Calculated properties

Cs2MnO4 (space group Pnma) | HSE06 | optical dielectric constant: 2.85 | refractive index: 1.69 | refractive index anisotropy (Δn): 0.026 | normal-incidence reflectivity from ε∞: 0.065 | electronic polarizability: 13.5 Å³ per formula unit
Ba3Sc2TeO9 (space group P63mc) | HSE06 | optical dielectric constant: 3.78 | refractive index: 1.94 | refractive index anisotropy (Δn): 0.009 | normal-incidence reflectivity from ε∞: 0.103 | electronic polarizability: 25.2 Å³ per formula unit
Sc2O2S (scandium oxysulphide) (space group P-3m1) | HSE06 | optical dielectric constant: 5.35 | refractive index: 2.31 | refractive index anisotropy (Δn): 0.012 | normal-incidence reflectivity from ε∞: 0.157 | electronic polarizability: 9.55 Å³ per formula unit
Sn3As4 (space group P-43m) | r2SCAN and r2SCAN+rVV10 | optical dielectric constant: 15.2 | ionic dielectric constant ε_ion: 2.09 | refractive index: 3.89 | refractive index anisotropy (Δn): 0.000 | normal-incidence reflectivity from ε∞: 0.350 | electronic polarizability: 38.0 Å³ per formula unit